Calculated properties

Ti6PdPt in Pm-3 | r²SCAN | N_3d(EF) of Ti in states/(eV·Ti atom) 0.85 | N_4d(EF) of Pd in states/(eV·Pd atom) 0.15 | N_5d(EF) of Pt in states/(eV·Pt atom) 0.16
IrPt2Ag in R-3m, 193Ir Mössbauer spectrum | r²SCAN | δIS (Ir, rel. to Ir metal) -0.44 mm/s
Sr2YPd4Sn3 in P-4m2, 119Sn Mössbauer spectrum | r²SCAN | average isomer shift relative to CaSnO3 or SnO2 1.76 mm/s
ordered In1.75Ga0.25Sn in C2/m | r²SCAN | formation enthalpy 0.11 eV per atom
Ta2Nb4W in P-1 | r²SCAN | reflectance at 450 nm 53 % | reflectance at 550 nm 52 % | reflectance at 633 nm 54 % | reflectance at 650 nm 54 %
Rb3Cd2Cl4F3 in Imm2 | r2SCAN+rVV10 | splitting of the top two valence bands 0.05 eV
Sc2SiSe in R-3m | r²SCAN | electric field gradient Vzz at Se -0.37 ×10²¹ V/m² | electric field gradient asymmetry η at the selenium nucleus 0.00
Ba2CaPaO6 in P21/c | HSE06 | calculated energy band gap 0.11 eV